Calculated properties

InGaZnO4 (amorphous, quench rate = 270 K/ps), O atom (bonded to 2 In and 2 Zn; 2.85 Å from the defect) at an O vacancy (charge +2; the missing O was bonded to 1 In, 1 Ga and 2 Zn; nearest metals In at 2.2 Å, Ga at 2.4 Å, Zn at 2.4 Å, Zn at 2.5 Å and In at 3.6 Å); r²SCAN (remark: not checked against measurements; a learned potential made the glass; without the cell's charged background, about 0.2 eV higher per unit of positive charge; with the core hole its sign may differ); initial-state O 1s core-level shift (CLS) from the mean O binding energy in the defect-free film 0.20 eV; O 1s binding energy shift in the initial-state approximation, relative to the same atom without the defect 0.58 eV